Simulation summary

Q: What does r2SCAN meta-GGA give for an In atom (bonded to 6 O; 3.59 Å from the defect) at an O vacancy holding two H (charge +2; as one H on metal and a hydroxyl; the missing O was bonded to 1 In, 1 Ga and 1 Zn; nearest metals Zn at 1.9 Å, In at 2.1 Å, Ga at 2.7 Å, Zn at 3.4 Å and Zn at 3.4 Å) in amorphous InGaZnO4 with a low mass density of 5.53 g cm⁻³ (remark: such values missed their lab check, which had only other elements; a learned potential made the glass)?
A: The indium-115 quadrupolar coupling C_Q is -217 MHz and the electric-field-gradient (EFG) asymmetry η is 0.67.